{"compound": "AsCuHfSi", "space_group": "#129", "system": "geometry optimized at the r²SCAN level", "method": "LAK + Boltzmann transport with a constant relaxation time", "remark": "the same calculation in r2SCAN missed its lab check on Hall coefficients for a constant mean free path; a component's sign depends on the scattering that is assumed; so anisotropic that a polycrystal's value can lie far from the mean", "ordinary weak-field Hall coefficient at 295 K (negative if electron-like) (field along a) [×10⁻¹⁰ m³/C]": -3.58, "ordinary weak-field Hall coefficient at 295 K (negative if electron-like) (field along c) [×10⁻¹⁰ m³/C]": 4.42, "ordinary weak-field Hall coefficient at 295 K (negative if electron-like) (averaged over directions) [×10⁻¹⁰ m³/C]": -0.911}
{"compound": "dissociation of adsorbed OH into adsorbed H and O on Ru(0001)", "method": "rev-vdW-DF2", "remark": "this method missed its lab check", "activation barrier from the adsorbed reactant [eV]": 0.91}
{"compound": "Ga-Zn-O in the amorphous phase (Ga:Zn at. ratio 1:2)", "system": "O atom (bonded to 1 Ga and 3 Zn; 3.30 Å from the defect) at an O vacancy (charge +2; the missing O was bonded to 4 Zn; nearest metals Zn at 2.2 Å, Zn at 2.6 Å, Zn at 3.0 Å, Ga at 3.1 Å and Zn at 3.2 Å)", "method": "LAK on r2SCAN geometries", "remark": "such values missed their lab check; a learned potential made the glass", "quadrupole coupling C_Q of ¹⁷O [MHz]": -1.93}
{"compound": "one Hf atom replacing one Al atom 4.7 Å under the Al-terminated (001) face of theta-phase CuAl₂", "method": "r2SCAN+rVV10 on rescaled rev-vdW-DF2 geometries", "remark": "the same calculation in rev-vdW-DF2 missed its lab check on pure metals", "substitution energy (Hf taken from solid Hf, Al returned to solid Al) [eV]": -0.40}